Simulation summary

## In3Sc4N7 [R3m, no. 160], -1.5% uniaxial strain along [0001]
DFT-r2SCAN results
average strain perpendicular to the loading direction: 0.297 %

## GaIn3AsP3 [R3m, no. 160]
DFT-r2SCAN results
remark: doubtful
κ_L along the c axis at 300 K: 17.52 W/mK

## LiGeP [R3m, no. 160]
DFT-r2SCAN results
a: 3.575 Å
cell parameter along the c axis: 15.25 Å
calculated density: 3.263 g/cm³
average nearest-neighbor distance ⟨d_NN⟩: 2.498 Å

## Rh2Cd [Fd-3m, no. 227]
WC results
density of states N(E) averaged over approximately E_F ± 0.2 eV: 1.248 states/eV per atom

## VHf2S3Se3 [R3, no. 146]
r²SCAN+rVV10 results
volume per atom: 22.3 Å³ per atom

## ZnMgNa2As2 [P-4m2, no. 115]
MS2 results
volume per atom: 20.9 Å³ per atom

## CaCo2SiSb [I4mm], +2.4% biaxial strain in the (001) plane
DFT-r2SCAN results
a: 4.070 Å
cell parameter along the c axis: 10.51 Å
calculated density: 5.872 g/cm³
average nearest-neighbor distance ⟨d_NN⟩: 2.478 Å
d_min(Sb–first shell): 2.494 Å
longest Sb–X distance (X = first-shell neighbor): 2.494 Å

## CuSrO2 [P4/mmm, no. 123], on the lattice of CaCuO2
DFT-r2SCAN results
lowest ω_opt(Γ) (< 0 if imaginary): 169.1 1/cm